At the HSE06 hybrid DFT level, Pd substituting for Si in 4H-SiC (space group P6$_{3}$mc) (4H polytype, charge -2, spin 1, on the hexagonal site of Si, about C3v symmetry, nucleus: Si with 4 C at 1.81 to 1.91 Å, 3.1 Å from the atom with the most spin, mean of 3 alike) (remark: the ground state is unsure; the isotropic part lacks core polarization) shows an isotropic hyperfine constant a(²⁹Si) of 6.15 MHz and an axial spin-dipolar term b of the ²⁹Si A-tensor (A∥ = a$_{iso}$ + 2b) of -0.41 MHz.